r2SCAN+rVV10 predicts that the reaction [S]* + AlCl3 → Cl* + [S]AlCl2* at a full inhibitor layer of butanethiol (bound by BuSH → C4H9* + S* + ½ H2; 2.7 per nm²) on bare W(110) slab (supercell area of 1.48 nm²) (remark: an unconfirmed saddle) has an Al–S distance of the forming or breaking bond in the activated complex of 2.30 Å, an Al–Cl distance of the forming or breaking bond in the activated complex of 2.53 Å and a Cl–W distance of the forming or breaking bond in the activated complex of 2.56 Å.
rev-vdW-DF2 predicts that a niobium film strained to the in-plane lattice constant of bare cubic TaN(100) (remark: the same calculation in r2SCAN+rVV10 missed its lab check on wetting; depends on the slab's thickness, as the crystal is unstable; a soft, vacancy-free slab, unlike the real crystal; the slab's layers can slide, which moves energies by 0.2 eV) has a differential formation energy per atom of monolayer 1, unstrained bulk metal reference (wetting if negative) of 0.39 eV, a ΔE<sub>f</sub> (ML 2) per atom vs. unstrained bulk metal of 0.06 eV and a γ(1 ML/substrate) − γ(bare substrate), with μ<sub>metal</sub> = E<sub>bulk</sub> of 0.65 J/m2.
LAK on r2SCAN geometries gives a Zn atom (neighbours O at 1.87, 1.98, 2.04 and 2.31 Å; nearest metal Zn at 2.77 Å; 2.53 Å from the defect) at interstitial H (charge +1; as a hydroxyl; nearest metals Ga at 2.3 Å, Zn at 2.5 Å, Zn at 2.6 Å, Ga at 2.6 Å and Zn at 2.8 Å) in amorphous InGaZnO4 (cooled at 270 K/ps) (remark: such values missed their lab check; a learned potential made the glass; includes a lasting rearrangement of the glass) a ⁶⁷Zn NQCC (C_Q) of 32.4 MHz and an EFG asymmetry parameter η of 0.82.
HSE06//r2SCAN+rVV10 predicts that the removal of one surface atom as CF(g) on initially bare diamond(100), with symmetric dimers (2×1), after adsorbing 4.0 F per nm² (1.01 nm² cell) (remark: not checked against measurements; an upper bound; r2SCAN+rVV10's magnetism here may be an artefact) has an E<sub>removal</sub> (easiest site found, any ligands from the surface) of 8.57 eV.
r2SCAN+rVV10 predicts that the reaction PH2* → PH* + H* (decomposition of an adsorbed fragment; the group's H moves to a surface As atom that is three or more bonds from its site, and its P atom bonds to a surface Ga atom that is two bonds from its site) at two bonded surface atoms (Ga-PH2 and As-H) on otherwise uncovered (110) surface of GaAs (surface supercell of 1.35 nm²) has a new H-As bond length in the product of 1.51 Å and a new P-Ga bond length in the product of 2.43 Å.
r2SCAN on r2SCAN+rVV10 geometries gives a surface Ru atom (bonded to O and 9 Ru, and to Pt of the adsorbate; 1.1 Å below the adsorbate-free surface's top heavy atom; one of 2 alike) beside the adsorbed product of the step Pt(MeCp)Me3 → Pt(MeCp)Me2* + Me* on 0.25 ML O(hcp)/Ru(0001)-(2×2) (at a coverage of 0.99/nm²) (remark: the product may have lower forms) a Ru Bader charge (ground state) of 0.27 e and a Bader charge of Ru with the core hole (hole charge included) of -0.06 e.
transition-state theory on r2SCAN+rVV10 predicts that the reaction [C2H5O]* + MoO2Cl2 → Cl* + [C2H5O]MoO2Cl at a full inhibitor layer of ethanol (bound by EtOH → C2H5O* + ½ H2; 6.7 per nm²) on clean TiN(100) (1.78 nm² supercell, gas pressure 10 Pa) (remark: not checked against measurements; its electronic state is in doubt; the adsorbed precursor is ionized, so this holds only at about one per cell; with estimated vibrations) has an Arrhenius E<sub>a</sub> of the reaction from the adsorbed state at 400 °C of 1.35 eV, a log10 of the frequency factor for reaction of the adsorbed molecule in s⁻¹ at 400 °C of 10.5 and a log10 of the rate constant from the adsorbed state in s⁻¹ at 400 °C of 0.5.
r2SCAN+rVV10 predicts that the reaction [C2H3O2]* + CoCp2 → C5H5* + [C2H3O2]Co(C5H5) (CoCp2 = bis(cyclopentadienyl)cobalt) at a full inhibitor layer of acetic acid (bound by AcOH + OH* → C2H3O2* + H2O; 3.4 per nm²), less one molecule per cell, on amorphous SiO<sub>2</sub> film surface with an areal OH density of 4.1/nm² (supercell area of 1.45 nm²) (remark: not checked against measurements; a higher saddle may lie on the way; from a constrained structure, not a true saddle; one patch of a glass that a learned potential made; the slab has a lower form) has a saddle-point energy relative to the isolated reactants of 1.55 eV and an activation barrier from the adsorbed state of 2.16 eV.